First-principles data

Compound	Space group	Theory	Result
Mo2CrSi6	C222, orthorhombic	DFT (r2SCAN)	energy above hull 49 meV/atom; cohesive energy 5.11 eV/atom; density 5.95 g/cm³
Rb2AgFeCl6	Fm-3m, cubic	r2SCAN+U+rVV10	nearest neighbours (Fe–Cl) 2.39 Å; nearest neighbours (Ag–Cl) 2.64 Å; nearest neighbours (Rb–Cl) 3.56 Å